First-principles data

Calculations on monoclinic Y4MgSe7 [#8] with r2SCAN+rVV10 yield a B/G of 2.04, a compressional wave velocity of 4.64 km s⁻¹, a transverse speed of sound of 2.53 km s⁻¹, a mean sound speed of 2.82 km s⁻¹, a Debye temperature of 287 K and an amorphous limit of the lattice thermal conductivity of 0.63 W m⁻¹ K⁻¹.

Calculations on orthorhombic BaAuIn4 [#63] with r²SCAN (remark: metallic, and in good metals electrons carry most of the heat) yield a B/G of 1.99, a compressional wave velocity of 3.13 km s⁻¹, a transverse speed of sound of 1.72 km s⁻¹, a mean sound speed of 1.91 km s⁻¹, a Debye temperature of 190 K and an amorphous limit of the lattice thermal conductivity of 0.41 W m⁻¹ K⁻¹.

With r2SCAN+U, we obtain for monoclinic FeVO3 [#14] a B/G of 2.78, a compressional wave velocity of 7.10 km s⁻¹, a transverse speed of sound of 3.50 km s⁻¹, a mean sound speed of 3.93 km s⁻¹, a Debye temperature of 532 K and an amorphous limit of the lattice thermal conductivity of 1.6 W m⁻¹ K⁻¹.

Calculations on Rb2HgSiTe4 [I-42m] with r2SCAN+rVV10 yield a B/G of 1.90, a compressional wave velocity of 2.55 km s⁻¹, a transverse speed of sound of 1.42 km s⁻¹, a mean sound speed of 1.58 km s⁻¹, a Debye temperature of 144 K and an amorphous limit of the lattice thermal conductivity of 0.28 W m⁻¹ K⁻¹.

With r2SCAN+U, we obtain for MnInF3 [Pm-3m] a B/G of 2.79, a compressional wave velocity of 4.69 km s⁻¹, a transverse speed of sound of 2.31 km s⁻¹, a mean sound speed of 2.59 km s⁻¹, a Debye temperature of 311 K and an amorphous limit of the lattice thermal conductivity of 0.84 W m⁻¹ K⁻¹.

Calculations on Ca2Pd4Ga3Ge [P-4m2] with r²SCAN (remark: metallic, and in good metals electrons carry most of the heat) yield a B/G of 6.44, a compressional wave velocity of 3.67 km s⁻¹, a transverse speed of sound of 1.32 km s⁻¹, a mean sound speed of 1.50 km s⁻¹, a Debye temperature of 168 K and an amorphous limit of the lattice thermal conductivity of 0.50 W m⁻¹ K⁻¹.

With r²SCAN, we obtain for tetragonal KGa3 [#119] a B/G of 1.57, a compressional wave velocity of 4.10 km s⁻¹, a transverse speed of sound of 2.41 km s⁻¹, a mean sound speed of 2.67 km s⁻¹, a Debye temperature of 276 K and an amorphous limit of the lattice thermal conductivity of 0.60 W m⁻¹ K⁻¹.

Experiment gives LiNbO3 (R3c) a longitudinal speed of sound of 7.4 km/s and a Debye temperature of 571 K (single crystal, from elastic constants, niobium-rich crystal, from measured elastic constants). Experiment gives LiNbO3 (trigonal, R3c) a transverse speed of sound of 3.777 km/s (single crystal, 293 K, Hill average of single-crystal constants, adiabatic, resonance). Calculations on monoclinic lithium metaniobate [#15] with r²SCAN yield a B/G of 3.73, a compressional wave velocity of 5.07 km s⁻¹, a transverse speed of sound of 2.25 km s⁻¹, a mean sound speed of 2.54 km s⁻¹, a Debye temperature of 330 K and an amorphous limit of the lattice thermal conductivity of 1.0 W m⁻¹ K⁻¹.

With r2SCAN+rVV10, we obtain for monoclinic C6H6Au2N4Sn [#15] a B/G of 2.45, a compressional wave velocity of 2.74 km s⁻¹, a transverse speed of sound of 1.41 km s⁻¹, a mean sound speed of 1.58 km s⁻¹, a Debye temperature of 190 K and an amorphous limit of the lattice thermal conductivity of 0.50 W m⁻¹ K⁻¹.

Calculations on CaAl4O7 [C2/c] with r²SCAN yield a B/G of 2.12, a compressional wave velocity of 8.34 km s⁻¹, a transverse speed of sound of 4.49 km s⁻¹, a mean sound speed of 5.01 km s⁻¹, a Debye temperature of 646 K and an amorphous limit of the lattice thermal conductivity of 1.8 W m⁻¹ K⁻¹.

With r²SCAN, we obtain for monoclinic LaCuSe2 [#14] a B/G of 1.91, a compressional wave velocity of 4.10 km s⁻¹, a transverse speed of sound of 2.27 km s⁻¹, a mean sound speed of 2.53 km s⁻¹, a Debye temperature of 264 K and an amorphous limit of the lattice thermal conductivity of 0.59 W m⁻¹ K⁻¹.

Calculations on Sr2AuSi3 [Fmmm] with r²SCAN (remark: metallic, and in good metals electrons carry most of the heat) yield a B/G of 1.33, a compressional wave velocity of 5.12 km s⁻¹, a transverse speed of sound of 3.13 km s⁻¹, a mean sound speed of 3.46 km s⁻¹, a Debye temperature of 359 K and an amorphous limit of the lattice thermal conductivity of 0.77 W m⁻¹ K⁻¹.

Calculations on triclinic PdSi4P4 [#1] with r²SCAN yield a B/G of 1.63, a compressional wave velocity of 7.07 km s⁻¹, a transverse speed of sound of 4.11 km s⁻¹, a mean sound speed of 4.56 km s⁻¹, a Debye temperature of 518 K and an amorphous limit of the lattice thermal conductivity of 1.2 W m⁻¹ K⁻¹.

With r2SCAN+rVV10, we obtain for tetragonal Ba2TeF2 [#139] a B/G of 1.99, a compressional wave velocity of 3.67 km s⁻¹, a transverse speed of sound of 2.01 km s⁻¹, a mean sound speed of 2.25 km s⁻¹, a Debye temperature of 225 K and an amorphous limit of the lattice thermal conductivity of 0.48 W m⁻¹ K⁻¹.

Calculations on CaLa2VO6 [P21/c] with r2SCAN+U yield a B/G of 2.21, a compressional wave velocity of 6.35 km s⁻¹, a transverse speed of sound of 3.37 km s⁻¹, a mean sound speed of 3.77 km s⁻¹, a Debye temperature of 472 K and an amorphous limit of the lattice thermal conductivity of 1.3 W m⁻¹ K⁻¹.

With r²SCAN, we obtain for hexagonal ordered PtIn0.5Al0.5 [#194] (remark: metallic, and in good metals electrons carry most of the heat) a B/G of 2.82, a compressional wave velocity of 4.29 km s⁻¹, a transverse speed of sound of 2.10 km s⁻¹, a mean sound speed of 2.36 km s⁻¹, a Debye temperature of 272 K and an amorphous limit of the lattice thermal conductivity of 0.71 W m⁻¹ K⁻¹.

With r²SCAN, we obtain for rhombohedral La3Rh2Pt7 [#166] (remark: metallic, and in good metals electrons carry most of the heat) a B/G of 3.06, a compressional wave velocity of 4.10 km s⁻¹, a transverse speed of sound of 1.96 km s⁻¹, a mean sound speed of 2.20 km s⁻¹, a Debye temperature of 245 K and an amorphous limit of the lattice thermal conductivity of 0.63 W m⁻¹ K⁻¹.

With r²SCAN, we obtain for Ca2IrCu3Ge4 [P-4m2] (remark: metallic, and in good metals electrons carry most of the heat) a B/G of 3.00, a compressional wave velocity of 4.44 km s⁻¹, a transverse speed of sound of 2.13 km s⁻¹, a mean sound speed of 2.40 km s⁻¹, a Debye temperature of 276 K and an amorphous limit of the lattice thermal conductivity of 0.72 W m⁻¹ K⁻¹.

Calculations on rhombohedral Pt2AuZn [#166] with r²SCAN (remark: metallic, and in good metals electrons carry most of the heat) yield a B/G of 4.14, a compressional wave velocity of 3.83 km s⁻¹, a transverse speed of sound of 1.64 km s⁻¹, a mean sound speed of 1.85 km s⁻¹, a Debye temperature of 221 K and an amorphous limit of the lattice thermal conductivity of 0.64 W m⁻¹ K⁻¹.

Calculations on tetragonal Ir2Zn2B [#127] with r²SCAN (remark: metallic, and in good metals electrons carry most of the heat) yield a B/G of 2.84, a compressional wave velocity of 4.92 km s⁻¹, a transverse speed of sound of 2.41 km s⁻¹, a mean sound speed of 2.71 km s⁻¹, a Debye temperature of 340 K and an amorphous limit of the lattice thermal conductivity of 0.97 W m⁻¹ K⁻¹.

With r²SCAN, we obtain for tetragonal WCo3 [#139] (remark: metallic, and in good metals electrons carry most of the heat) a B/G of 2.03, a compressional wave velocity of 5.94 km s⁻¹, a transverse speed of sound of 3.24 km s⁻¹, a mean sound speed of 3.61 km s⁻¹, a Debye temperature of 476 K and an amorphous limit of the lattice thermal conductivity of 1.4 W m⁻¹ K⁻¹.

Calculations on tetragonal CaLa3Au4 [#139] with r²SCAN (remark: metallic, and in good metals electrons carry most of the heat) yield a B/G of 3.99, a compressional wave velocity of 3.02 km s⁻¹, a transverse speed of sound of 1.31 km s⁻¹, a mean sound speed of 1.48 km s⁻¹, a Debye temperature of 148 K and an amorphous limit of the lattice thermal conductivity of 0.36 W m⁻¹ K⁻¹.

Calculations on triclinic C28H18Cl6 [#2] with r2SCAN+rVV10 yield a B/G of 2.80, a compressional wave velocity of 3.33 km s⁻¹, a transverse speed of sound of 1.64 km s⁻¹, a mean sound speed of 1.84 km s⁻¹, a Debye temperature of 243 K and an amorphous limit of the lattice thermal conductivity of 0.72 W m⁻¹ K⁻¹.

With r²SCAN, we obtain for orthorhombic ZrTaN3 [#62] a B/G of 2.09, a compressional wave velocity of 6.68 km s⁻¹, a transverse speed of sound of 3.61 km s⁻¹, a mean sound speed of 4.03 km s⁻¹, a Debye temperature of 544 K and an amorphous limit of the lattice thermal conductivity of 1.6 W m⁻¹ K⁻¹.